crystal, symmetry, system, method, remark, result
amorphous In-Ga-Zn oxide (In:Ga:Zn = 5:1:6), -, "Zn atom (bonded to 4 O; 3.50 Å from the defect) at an O vacancy (charge 0; the missing O was bonded to 2 In and 2 Zn; nearest metals Zn at 2.1 Å, In at 2.3 Å, Zn at 2.3 Å, In at 2.5 Å and Zn at 2.9 Å)", LAK on r2SCAN geometries, such values missed their lab check; a learned potential made the glass; it may ionize in a larger cell, quadrupole coupling C_Q of ⁶⁷Zn 24.1 MHz
ScF₃ bulk phase, Pm-3m, etch reaction ScF3(s) + 2 NH3(g) → ScF3(NH3)2(g), r2SCAN+rVV10, -, overall reaction energy per atom removed 1.17 eV
Sc-doped polar orthorhombic HfO₂ (Pca2₁) with Sc on 12.5% of cation sites and charge-compensating vacancies on 3.12% of O sites, -, "(001) film, in-plane biaxial strain -2%, a single quasi-random Hf₂₈Sc₄O₆₂ configuration", r²SCAN, not checked against measurements, lattice constant a 5.116 Å; lattice constant b 4.940 Å; lattice constant c 5.135 Å
reaction H2* + Br* → HBr* + H* on Al-terminated γ-TiAl(110), -, -, RPBE//rev-vdW-DF2, "only an estimate, as no saddle converged", activation barrier from the separately adsorbed reactants 1.45 eV
rutile TiO2, P42/mnm, "Mg on Ti's site, charge -1, spin 1/2, about Cs symmetry, nucleus: Ti with 6 O at 1.91 to 2.02 Å, 4.54 Å from the atom with the most spin, mean of 2 alike", HSE06, this charge is never the stable one, isotropic ⁴⁷Ti hyperfine coupling a -0.30 MHz; axial ⁴⁷Ti hyperfine coupling b (A∥ = a + 2b) -0.17 MHz; quadrupole coupling eQVzz/h of ⁴⁷Ti -19.0 MHz; field-gradient asymmetry η 0.39; net spin on the atom (in its Voronoi cell) 0.000 electrons
gas-phase electron-impact dissociative ionization AuCl(PF₃) + e⁻ → PF₃⁺ + AuCl + 2e⁻, -, -, r2SCAN-D4//ωB97X-D3(BJ), not checked against measurements, thermochemical threshold energy at 0 K 13.67 eV
baddeleyite-type hafnium(IV) oxide, -, "Nb–H defect pair (Nb_Hf–Hᵢ), charge +1, C1 symmetry, local vibrational mode: the highest of 2, mainly a stretch of O-H", r²SCAN, -, harmonic wavenumber 3449 cm-1; harmonic wavenumber (D in place of the defect's H) 2509 cm-1; harmonic wavenumber (¹⁸O in place of ¹⁶O at an O 0.98 Å from the defect's H) 3438 cm-1
clean Si(111)-2×2 with adatoms, -, "band of the twist of SiH2 bonded to two Si (mixed with the rock of SiH3 bonded to Si; one mode per cell) at the reacting site after the step Si2H6(g) → Si2H5* + H* (at an adatom and the nearest rest atom (bare Si and bare Si)), 1.5 nm² cell", r2SCAN+rVV10, "not checked against measurements; this method's intensities are noisy on Si and Ge, and weak ones by twofold or more; the product may have lower forms", "infrared intensity (per cell, field normal to the surface) 4.4 km/mol"
one Nb atom on free-standing monolayer 1H-MoS2 with a vacancy of one Mo and three of its S neighbours (cut from the upper face), -, -, HSE06+rVV10 on r2SCAN+rVV10 geometries, the same calculation in r2SCAN+rVV10 missed its lab check, "binding energy (at its deepest site, against the free atom, positive if bound) 8.73 eV; energy relative to the free atom (at the transition state for passing through) -7.11 eV; energy relative to an adatom on the pristine sheet (at its deepest site) -6.04 eV; energy relative to an adatom on the pristine sheet (at the transition state for passing through) -4.42 eV"
GaMe3 adsorbed on a free sheet of graphene, -, 0.77 intact molecules per nm², r2SCAN+rVV10, -, deformation energy of the surface 0.00 eV; deformation energy of the adsorbate 0.01 eV; interaction energy of the deformed adsorbate and surface -0.51 eV; nonlocal dispersion term of the adsorption energy -0.30 eV
gas-phase dissociation CuH(dmap) → Cu(dmap) + H, -, dmap: 1-dimethylamino-2-propoxo, ωB97M-V//ωB97X-D3(BJ), not checked against measurements; the double hybrid and the other functionals disagree, bond dissociation energy at 0 K 2.31 eV
MoOF₄ (molybdenum tetrafluoride oxide), P2₁/c, -, r2SCAN+rVV10//rev-vdW-DF2, not checked against measurements; has imaginary modes, harmonic enthalpy of formation at 298 K (from solid Mo and O2 gas at 1 bar and F2 gas at 1 bar) -2.615 eV/atom